DFT results

rev-vdW-DF2 gives Ni(cyclo[CCHCHCHCH])(NO) adsorbed on Ni-terminated δ-Ni2Si(100) (axes b < a < c) precovered with 15.3 Si per nm² (1.05 nm² cell) (remark: the surface itself rearranges; an adsorbed state may be short-lived) an intra-adsorbate Ni–N bond length of 1.92 Å and an intra-adsorbate N–O bond length of 1.45 Å.